Simulation summary

chalcopyrite AgFeSe2 (transition: Néel) was studied in r2SCAN linear response, where its Curie-Weiss temperature by linear response equals -1138 K, its magnon bandwidth by linear response equals 143 meV and its magnon speed by linear response equals 60.3 km/s.
Within r2SCAN linear response, Ag2MnZrS4 (Pm, no. 6) (transition: Néel) is found to have a Curie-Weiss temperature by linear response of -126 K, a magnon bandwidth by linear response of 10 meV and a magnon speed by linear response of 7.5 km/s.